crystal & space group & system & theory & remark & surface formation energy [J/m^2] \\
\hline
Mg3Se2S & Immm & (010) surface & r2SCAN+rVV10 & - & 0.6 \\
PdAlTe2 & I-42d & (100) surface & r2SCAN+rVV10 & - & 0.2 \\
Zr2SnN4 & Fd-3m & (211) surface & r2SCAN+rVV10 & - & 2.0 \\
Cs$_{2}$Cu$_{3}$O$_{2}$Br & #164 & (01$\bar{1}$2) face & r2SCAN+rVV10 & may be polar & 0.5 \\
Ca2PbZrO6 & P21/c & (110) surface & r2SCAN & - & 1.2 \\
LaScO3 & P63/mmc & (11-20) surface & r2SCAN & - & 0.9 \\
cubic Zr$_{2}$C & - & (100) face & r2SCAN & - & 1.8 \\
Pb4Zr3TiO12 & Pm & (010) surface & r2SCAN & - & 1.2 \\
ThSiS4 & I41/acd & (100) surface & r2SCAN & - & 0.4 \\
L12 YAl$_{3}$ & - & (111) face & r2SCAN & - & 1.3 \\
Hf3Pt3CuInSn2 & Imm2 & (110) surface & r2SCAN & - & 1.8 \\
Mg$_{2}$Al$_{4}$B$_{2}$O$_{11}$ & #15 & (001) face & r2SCAN & - & 1.0 \\
W4As & P4/nmm & (001) surface & r2SCAN & - & 0.1 \\
tetragonal InTe & I4/mcm & (310) surface & r2SCAN & - & 0.2 \\
RaNbO$_{3}$ & #221 & (310) face & r2SCAN & - & 1.3 \\
Sr$_{3}$IrO$_{6}$ & #14 & (011) face & r2SCAN & - & 1.1 \\
CuAl$_{3}$PN$_{5}$ & #121 & (110) face & r2SCAN+rVV10 & - & 2.6 \\
Ba$_{3}$AgCdS$_{3}$F$_{3}$ & #25 & (012) face & r2SCAN & may be polar & 0.7 \\
Cs$_{2}$NbI$_{4}$F$_{2}$ & #139 & (112) face & r2SCAN+rVV10 & - & 0.1 \\
Zn$_{3}$Re$_{4}$Si$_{5}$O$_{6}$N$_{10}$ & #6 & (001) face & PBEsol & - & 1.6 \\
monoclinic Ta$_{6}$S & - & (110) face & r2SCAN & - & 2.2 \\
WPt3 & C2/m & (112) surface & r2SCAN & - & 2.1 \\
MgBe2S3 & Cc & (22-1) surface & r2SCAN & - & 0.8 \\
ZrWCo$_{4}$ & #216 & (331) face & r2SCAN & - & 2.7 \\
Na14Li & P42/mnm & (101) surface & r2SCAN & - & 0.2 \\
GeTa$_{2}$O$_{6}$ & #9 & (100) face & r2SCAN & may be polar & 1.2 \\
CsSc$_{2}$ZrTe$_{2}$ & #123 & (001) face, same facet, different termination & PBEsol & - & 0.5 \\
MnRh$_{4}$Ga$_{3}$ & #227 & (111) face & r2SCAN & - & 2.1 \\
Sr$_{7}$Cu$_{16}$CdSi$_{8}$Se$_{32}$ & #5 & (011) face & r2SCAN & may be polar & 0.3 \\
Cr$_{2}$AlC MAX phase & #194 & (20$\bar{2}$3) face, nonmagnetic calculation & PBEsol & - & 2.6 \\
PbS$_{2}$ & #140 & (112) face & r2SCAN & - & 0.3 \\
HgBe$_{3}$Te$_{4}$ & #121 & (103) face & r2SCAN+rVV10 & - & 0.6 \\